At the r²SCAN level, manganese(II) metasilicate (MnSiO<sub>3</sub>) (R3c) (pressure: 2.5 GPa) shows a maximum local spin moment of 4.542 Bohr magnetons.
According to MACE-MPA-0 (machine-learned potential), B1 La1 O6 Sc2 (R32) has a softest optical mode frequency at q = 0 (negative if unstable) of -76.98 cm^-1.
At the SCC-DFTB (tight binding) level, hexagonal diamond Si (P63/mmc) (+1.2% biaxial strain in the (0001) plane) shows an energy relative to the unstrained structure of 4.049 meV per atom and an average in-plane stress (σ<sub>xx</sub> + σ<sub>yy</sub>)/2 (tensile > 0) of 2.611 GPa.
According to PET-MAD-S 1.6 (machine-learned potential), Ge1 Te2 Zn1 (R-3m) has a stiffness matrix element C44 of 31.82 GPa, a ν (Hill average) of 0.252, a longitudinal sound speed in the polycrystalline material of 3.799 km/s, a v<sub>t</sub> (polycrystal) of 2.187 km/s and a θ<sub>D</sub>^el of 247.4 K.